Simulation summary

compound  system  method  remark  result
monoclinic (P21/c) ZrO2 with Ce on 6.25% of the cation sites  clamped to the polar phase's (111) plane at -3% biaxial strain, in its own lowest orientation, one quasi-random Zr30Ce2O64 cell  r2SCAN+rVV10  -  mean Born dynamical charge of Ce 5.59 e; mean Born dynamical charge of Zr 5.36 e; mean Born dynamical charge of O -2.69 e
monoclinic P21/c HfO2 doped with 6.25% Ce on the cation sites  clamped to the polar phase's (111) plane at -2% biaxial strain, in its own lowest orientation, one quasi-random Hf30Ce2O64 cell  r2SCAN+rVV10  the monoclinic phase is strongly distorted  mean Born dynamical charge of Ce 5.39 e; mean Born dynamical charge of Hf 5.20 e; mean Born dynamical charge of O -2.61 e